First-principles data

Compound, System, Theory, Remark, Result
adsorbate-free GaN(11-20), "neutral Sn atom on Ga's site, A = 1.14 nm² per surface cell", r²SCAN+rVV10, this method missed its lab check; may include the trapping of the dopant's carrier, segregation energy from the fifth atomic layer to the top atomic layer (negative if favourable) -2.03 eV; segregation energy from the fifth atomic layer to the second atomic layer (negative if favourable) -0.58 eV; segregation energy from the fifth atomic layer to the third atomic layer (negative if favourable) -0.42 eV; segregation energy from the fifth atomic layer to the fourth atomic layer (negative if favourable) -0.10 eV
clean GaAs(111)A-2×2, "neutral Sn atom on Ga's site, 1.66 nm² cell", RPBE//r²SCAN+rVV10, r2SCAN+rVV10 missed its lab check, segregation energy from the fifth atomic layer to the top atomic layer (negative if favourable) -0.79 eV; segregation energy from the fifth atomic layer to the third atomic layer (negative if favourable) -0.14 eV